When vacancy-trapped carbon in cubic V (space group Im-3m) (exposed to CH4 and H2 at 1 bar each, equilibrium vacancy population, compound formation suppressed) is calculated with PBEsol on rescaled r²SCAN geometries (remark: not checked against measurements; run without spin, though r2SCAN would give the crystal moments), the common logarithm of the equilibrium C-to-host atom ratio in solid solution at 100 °C is -21.3, the common logarithm of the equilibrium C-to-host atom ratio in solid solution at 400 °C is -8.9 and the common logarithm of the equilibrium C-to-host atom ratio in solid solution at 800 °C is -2.9. When C trapped at a vacancy in Fe (space group Im-3m) (ferromagnetic, vacancies in equilibrium, under 1 bar each of CH4 and H2, if no compound forms) is calculated with r²SCAN on rescaled RPBE geometries (remark: not checked against measurements; this functional tends to overestimate metals' moments), the common logarithm of the equilibrium C-to-host atom ratio in solid solution at 100 °C is -37.4, the common logarithm of the equilibrium C-to-host atom ratio in solid solution at 400 °C is -18.0 and the common logarithm of the equilibrium C-to-host atom ratio in solid solution at 800 °C is -8.7. We ran r2SCAN on an interstitial carbon atom in tetragonal TiAl3 (space group I4/mmm) (CH4 and H2 partial pressures of 1 bar each, compound formation neglected) (remark: not checked against measurements; beyond the dilute limit, so only a formal value) and found that its common logarithm of the equilibrium C-to-host atom ratio in solid solution at 800 °C is -1.0. When an interstitial carbon atom in cubic OsAl (space group Pm-3m) (CH4 and H2 partial pressures of 1 bar each, compound formation neglected) is calculated with r²SCAN+rVV10 on rescaled r²SCAN geometries (remark: not checked against measurements), the common logarithm of the equilibrium C-to-host atom ratio in solid solution at 100 °C is -27.2, the common logarithm of the equilibrium C-to-host atom ratio in solid solution at 400 °C is -12.7 and the common logarithm of the equilibrium C-to-host atom ratio in solid solution at 800 °C is -5.8. We ran r²SCAN on rescaled RPBE geometries on an interstitial carbon atom in cubic Co (space group Fm-3m) (ferromagnetic, CH4 and H2 partial pressures of 1 bar each, assuming no compound formation) (remark: the same calculation in RPBE missed its lab check on heats of solution; this functional tends to overestimate metals' moments) and found that its common logarithm of the equilibrium C-to-host atom ratio in solid solution at 100 °C is -28.9, its common logarithm of the equilibrium C-to-host atom ratio in solid solution at 400 °C is -13.7 and its common logarithm of the equilibrium C-to-host atom ratio in solid solution at 800 °C is -6.4. When vacancy-trapped carbon in cubic Ir (space group Fm-3m) (exposed to CH4 and H2 at 1 bar each, equilibrium vacancy population, compound formation suppressed) is calculated with RPBE on rescaled r²SCAN geometries (remark: not checked against measurements), the common logarithm of the equilibrium C-to-host atom ratio in solid solution at 100 °C is -48.0, the common logarithm of the equilibrium C-to-host atom ratio in solid solution at 400 °C is -24.0 and the common logarithm of the equilibrium C-to-host atom ratio in solid solution at 800 °C is -12.6. We ran RPBE on rescaled r²SCAN geometries on an interstitial carbon atom in cubic Al3Sc (space group Pm-3m) (CH4 and H2 partial pressures of 1 bar each, compound formation neglected) (remark: not checked against measurements) and found that its common logarithm of the equilibrium C-to-host atom ratio in solid solution at 100 °C is -22.3, its common logarithm of the equilibrium C-to-host atom ratio in solid solution at 400 °C is -10.1 and its common logarithm of the equilibrium C-to-host atom ratio in solid solution at 800 °C is -4.2.